Computed values

compound & space group & system & method & maximum local magnetic moment (PBEsol+U+V) [μB] \\
\hline
FeMoCl6 & R3 & element: Mo & PBEsol+U+V (U and V by linear response) & 3.96 \\